Calculated properties

Compound  Symmetry  System  Functional  Remark  Result
Co1 Fe2  P-3m1  -  r2SCAN  -  C13 109.1 GPa; C33 353.7 GPa; C44 91.32 GPa; maximum local spin moment 2.845 Bohr magnetons; Hill-averaged Poisson ratio 0.276; longitudinal acoustic velocity (polycrystalline average) 6.331 km/s
Nb  Fd-3m  (111) surface, 11.0 Å film  r2SCAN  -  ⟨dNN⟩ 2.781 angstrom; film thickness (nucleus to nucleus) 8.671 angstrom; closest atom–atom distance 2.651 angstrom
Pd1 Pt1 Zn4  -  (100)-cut slab, about 8 Å thick (on the ordered crystal's own axes)  HSE06  -  calculated band gap Eg 0.0 eV
Cu1 Pt1 Ta1 Zn1  F-43m  -  PBEsol  -  C44 87.68 GPa; Hill-averaged Poisson ratio 0.438
Ag3 In2 La1  P63/mmc  neutral antisite In on the Ag sublattice (InAg) (11-fold site), 36-atom cell  PBEsol  -  D(E) averaged from about 0.4 eV below to about 0.4 eV above EF 0.406 states/eV per atom
In2Se5  I4/m  neutral In vacancy, 28-atom cell  PBEsol  doubtful: the moment doesn't fit the electron count, so bands are partly filled on this k-mesh  calculated largest eigenvalue gap in the neighborhood of the Fermi level 0.967 eV; calculated energy of the lowest unoccupied state relative to the highest occupied state 0.000 eV
Ba1 Ga4 Zn3  P4/mmm  -  LDA  doubtful  D(E) averaged from about 0.4 eV below to about 0.4 eV above EF 0.385 states/eV per atom
Ga2 S1 Se1  R3m  atomically thin sheet, 2 layers  HSE06@PBE  -  calculated lowest direct bandgap 2.655 eV
Au3 V1  Pmmn  Ta on the vanadium site (Ta_V), 1 in 8  PBEsol  -  cell parameter a 4.657 angstrom; lattice parameter b 5.837 angstrom; lattice constant c 4.819 angstrom; average distance from the dopant site to its 12 nearest neighbors 2.848 angstrom; relative change in volume per atom 0.486 %
Al1 Ga1 Tl16  C2/m  -  PET-MAD-S 1.6 (machine-learned potential)  -  maximum zone-centre vibrational frequency of the computational cell 107.3 cm⁻¹; formation energy referenced to the I4/mmm phases of Tl8Al and Tl8Ga 0.392 meV per atom
Co1 Cu2 O5 Si1  C2/m  -  r2SCAN+rVV10  -  maximum local spin moment 2.648 Bohr magnetons
Cd1 Na2 S1 Se3 Si1  Cm  -  PET-OMAD-S (machine-learned potential)  -  GH 13.94 GPa; Hill-averaged Young's modulus 35.79 GPa; maximum zone-centre vibrational frequency of the computational cell 475.2 cm⁻¹; formation energy referenced to the I-42m phases of Na2CdSiSe4 and Na2CdSiS4 2.147 meV per atom; Hill-averaged Poisson ratio 0.284; longitudinal acoustic velocity (polycrystalline average) 3.314 km/s